Q: What does PBEsol give for cadmium platinum hydride (CdPtH$_6$) in #148?
A: The m$_e$* is 0.35 mₑ.

Q: What does r2SCAN give for strontium calcium hafnium oxide (Sr$_2$CaHf$_2$O$_7$) in #107?
A: The m$_e$* is 0.52 mₑ.

Q: What does PBE give for WMo3O12 in Pm (+4.5% biaxial strain in the (001) plane)?
A: The m$_e$* is 1.69 mₑ.

Q: What does PBEsol+D3(BJ) give for SiPCl in #1 (-1.6% axial strain in the [001] direction) (remark: doubtful)?
A: The m$_e$* is 0.63 mₑ.

Q: What does PBE give for lanthanum yttrium oxide (La$_4$Y$_2$O$_9$) in #12 ((001) plane strained biaxially by +3%, remaining dimensions unchanged) (remark: doubtful)?
A: The m$_e$* is 1.37 mₑ.

Task: estimate the PBE+D3 result for ordered AlSe$_{0.625}$S$_{0.375}$ in #6 ((001) in-plane biaxial strain of +2.4%) (remark: doubtful).
Answer: m$_e$* 0.46 mₑ

Task: estimate the r2SCAN result for smithsonite (ZnCO3) in R-3c.
Answer: m$_e$* 0.70 mₑ

Q: What does r2SCAN give for SrAl2HfO6 in R32?
A: The m$_e$* is 0.72 mₑ.

Q: What does LDA+U give for copper indium aluminum oxide (Cu$_2$InAlO$_4$) in #44?
A: The m$_e$* is 0.44 mₑ.

Task: estimate the LDA result for B$_2$NP in #25 (at 1.5 GPa).
Answer: m$_e$* 0.92 mₑ

Q: What does RPBE give for InGaN2 in Cm (+3% uniaxial strain along [100], other dimensions held) (remark: doubtful: the gap is so narrow that the bands may be inverted)?
A: The m$_e$* is 0.04 mₑ.

Q: What does RPBE give for Mg$_2$PI in #160?
A: The m$_e$* is 0.21 mₑ.